DFT results

Calculations on the removal of one surface atom as GeH4(g) on Ge(111) bearing one H per top Ge atom, following adsorption of 3.2 H per nm² (surface unit cell of 1.25 nm²) with r2SCAN+rVV10 (remark: not checked against measurements; a rebuilt layer, which a real surface needn't reach; an upper bound) yield a removal energy at the easiest site found, with any ligands taken from the surface of 1.55 eV.